First-principles data

Within SevenNet-l3i5 (machine-learned potential), Ta3Nb2Zn intermetallic (#123) is found to have a K0 of 177 GPa.
Bi2InTe4Cl (#12) was studied in PBEsol, where its K0 equals 23 GPa.
Within PBEsol, chromium tungsten silicide (Cr3WSi8) (#21) is found to have a K0 of 215 GPa.
Na2CdSnBr6 (R3) was studied in PBEsol, where its K0 equals 24 GPa.
Within PBEsol, CsLaTeSe (R3m) is found to have a K0 of 30 GPa.
CdGeTeO6 (#149) was studied in SevenNet-l3i5 (machine-learned potential), where its K0 equals 110 GPa.
La4NiPt3Bi4 intermetallic (#215) was studied in MACE-MPA-0 (machine-learned potential), where its K0 equals 82 GPa.
Within PBEsol, In2PAs (#115) is found to have a K0 of 60 GPa.
InAl2GaP2Sb2 (#6) was studied in HSE06, where its K0 equals 65 GPa.
Within PET-MAD-S 1.6 (machine-learned potential), scandium tungsten silicide (ScW2Si2) (#127) is found to have a K0 of 197 GPa.
Within PBEsol, Cd2BeS2Te (I-4m2) is found to have a K0 of 61 GPa.
Within PBEsol, lanthanum sodium sulfide (La5NaS8) (#82) is found to have a K0 of 73 GPa.